formula; case; method; remark; highest occupied level relative to that of the polar Pca2_1 phase, aligned at the anions [eV]; CBO with respect to the polar Pca21 phase, aligned at the anions [eV]
Mg-W co-doped m-HfO2 (P21/c), 6.25 cat% Mg and 6.25 cat% W; stress-free, one quasi-random Hf28Mg2W2O64 cell; HSE06 on r²SCAN+rVV10 geometries; not checked against measurements; 0.02; -0.09